Computed values

Crystal	Space group	Case	Theory	Remark	Result
PdNi$_2$	P$\bar{3}$m1, #164	-	r2SCAN meta-GGA	-	density of states N(E) averaged over approximately E$_F$ ± 0.2 eV 1.195 states/eV per atom; average Fermi velocity 3.145 10⁵ m/s; spin polarization near the Fermi level -73.94 %; max. atomic spin moment m$_s$ 0.925 μB
NbPI	P$\bar{6}$m2, #187	cell parameters taken from NbPBr	DFT-LDA	-	density of states N(E) averaged over approximately E$_F$ ± 0.2 eV 0.387 states/eV per atom
SiC	P6$_3$/mmc, #194	-	GGA-PBEsol	-	density of states N(E) averaged over approximately E$_F$ ± 0.2 eV 0.116 states/eV per atom; relative energy vs. the sphalerite-type polymorph 711.2 meV atom⁻¹
KLaSnNbO$_6$	F$\bar{4}$3m, #216	external pressure of 2.5 GPa	r2SCAN meta-GGA	-	density of states N(E) averaged over approximately E$_F$ ± 0.2 eV 0.647 states/eV per atom
Cu	Fm$\bar{3}$m, #225	(001) biaxial strain, ε$_∥$ = +1.6%, ε$_⊥$ = 0	DFT-LDA	-	density of states N(E) averaged over approximately E$_F$ ± 0.2 eV 0.291 states/eV per atom; average Fermi velocity 11.20 10⁵ m/s; E$_{strained}$ − E$_{unstrained}$ 6.654 meV atom⁻¹; average in-plane stress (σ$_{xx}$ + σ$_{yy}$)/2 (tensile > 0) 5.544 GPa
TiPtTe$_4$	P2/m, #10	external pressure of 6 GPa	WC	-	density of states N(E) averaged over approximately E$_F$ ± 0.2 eV 0.603 states/eV per atom; max. atomic spin moment m$_s$ 0.001 μB
Cu$_3$GaN	Pm$\bar{3}$m, #221	-	GGA-PBEsol	-	density of states N(E) averaged over approximately E$_F$ ± 0.2 eV 0.371 states/eV per atom
CoNiAl$_2$	P4/mmm, #123	external pressure of 4.5 GPa	rSCAN	-	density of states N(E) averaged over approximately E$_F$ ± 0.2 eV 0.481 states/eV per atom; average Fermi velocity 4.227 10⁵ m/s
SrSn2Si2	P-3m1	-	GGA-PBEsol	-	density of states N(E) averaged over approximately E$_F$ ± 0.2 eV 0.261 states/eV per atom
GeTaCSn	P3m1, #156	-	GGA-PBE	-	density of states N(E) averaged over approximately E$_F$ ± 0.2 eV 0.642 states/eV per atom
TiNbRuAl	F$\bar{4}$3m, #216	external pressure of 2.5 GPa	revTPSS	-	density of states N(E) averaged over approximately E$_F$ ± 0.2 eV 1.263 states/eV per atom; average Fermi velocity 2.532 10⁵ m/s
MoVS$_4$	-	ultrathin sheet, uniaxial strain of -1.6% in the sheet plane, transverse to the shortest primitive vector	GGA-PBEsol	-	density of states N(E) averaged over approximately E$_F$ ± 0.2 eV 0.533 states/eV per atom; E$_{strained}$ − E$_{unstrained}$ 2.395 meV atom⁻¹; σ$_{2D}$ (uniaxial, tensile positive) -1.732 N/m
ordered InAs$_{0.2}$Sb$_{0.8}$	R3m, #160	-	GGA-PBEsol	doubtful	density of states N(E) averaged over approximately E$_F$ ± 0.2 eV 0.034 states/eV per atom
α-NiS	-	under +3.6% shear between [11$\bar{2}$0] and [1$\bar{1}$00]	r2SCAN meta-GGA	-	density of states N(E) averaged over approximately E$_F$ ± 0.2 eV 0.620 states/eV per atom; average Fermi velocity 3.319 10⁵ m/s; E$_{strained}$ − E$_{unstrained}$ 1.024 meV atom⁻¹; τ 0.761 GPa
SbRuFe$_2$O$_6$	R3, #146	-	GGA-PBE	-	density of states N(E) averaged over approximately E$_F$ ± 0.2 eV 0.542 states/eV per atom; spin polarization near the Fermi level -58.28 %; max. atomic spin moment m$_s$ 3.433 μB
D022 TiAl$_3$	-	-	GGA-PBEsol	-	density of states N(E) averaged over approximately E$_F$ ± 0.2 eV 0.433 states/eV per atom; average Fermi velocity 4.627 10⁵ m/s
W$_2$Al$_2$BC	Amm2, #38	-	LAK	-	density of states N(E) averaged over approximately E$_F$ ± 0.2 eV 0.312 states/eV per atom
AuCu3-type LaPd$_3$	-	biaxial ε$_∥$ = -2%, (001) plane	LDA (VWN)	doubtful	density of states N(E) averaged over approximately E$_F$ ± 0.2 eV 0.241 states/eV per atom
In$_2$SbF	P$\bar{6}$m2, #187	external pressure of 4 GPa	rev-vdW-DF2	doubtful	density of states N(E) averaged over approximately E$_F$ ± 0.2 eV 0.450 states/eV per atom
HfTiPtSe$_6$	P3m1, #156	biaxial ε$_∥$ = +1.5%, (0001) plane	PBE+D3(BJ)	-	density of states N(E) averaged over approximately E$_F$ ± 0.2 eV 0.238 states/eV per atom; E$_{strained}$ − E$_{unstrained}$ 4.170 meV atom⁻¹; average in-plane stress (σ$_{xx}$ + σ$_{yy}$)/2 (tensile > 0) 2.114 GPa
TaZrN	P4/nmm, #129	-	LAK	-	density of states N(E) averaged over approximately E$_F$ ± 0.2 eV 0.505 states/eV per atom
Sr2TiNbO6	P4/mmm	-	revTPSS	-	density of states N(E) averaged over approximately E$_F$ ± 0.2 eV 0.190 states/eV per atom
Fe$_2$CoPtB$_2$	Fmm2, #42	-	GGA-PBE	-	density of states N(E) averaged over approximately E$_F$ ± 0.2 eV 0.843 states/eV per atom; spin polarization near the Fermi level -40.97 %; max. atomic spin moment m$_s$ 1.988 μB
ScSn3Si4	Pm-3m	-	PW91	-	density of states N(E) averaged over approximately E$_F$ ± 0.2 eV 0.613 states/eV per atom